Simulation summary

According to HSE06 ΔSCF on r²SCAN+rVV10 geometries, a Cl atom (in Cl2OV; bonded to V, and to Hf of the surface) of the adsorbed product of the step O-H* + VOCl3 → O-VOCl2* + HCl on hydroxyl-covered monoclinic HfO2(-111) with OH densities of 2.3 nm⁻² (terminal) and 2.3 nm⁻² (bridging) (adsorbate coverage of 0.76 per nm²) (remark: not checked against measurements; the product may have lower forms) has a core-level Cl 2p3/2 binding-energy shift (relative to Cl bonded to V in gaseous VOCl3) of -2.38 eV.